Within r2SCAN+rVV10, NaCuIn2Te4 (No. 82) is found to have an E_form of -0.5 eV atom⁻¹.
NaBiTe2 (R-3m) was studied in HSE06+D3, where its E_form equals -0.6 eV atom⁻¹.
Within GGA-PBEsol, La3Ga (No. 221) is found to have an E_form of -0.3 eV atom⁻¹.
Mg2Mn2Nb2O9 (No. 165) was studied in HSE, where its E_form equals -2.6 eV atom⁻¹.
Within r²SCAN, Ag3Au3In (No. 176) is found to have an E_form of -0.1 eV atom⁻¹.
Within r2SCAN+rVV10, Cu3SbTe4 (No. 121) is found to have an E_form of -0.1 eV atom⁻¹.
Within r²SCAN, HfMoTc (No. 63) is found to have an E_form of -0.4 eV atom⁻¹.
Within r²SCAN, ZrTa24W7 (No. 225) is found to have an E_form of 0.0 eV atom⁻¹.